| crystal | symmetry | theory | distance between nearest cadmium atoms [angstrom] | Ca–Cd nearest-neighbor distance [angstrom] |
|---|---|---|---|---|
| Ca1 Cd4 | Immm, No. 71 | r²SCAN | 2.82 | 3.34 |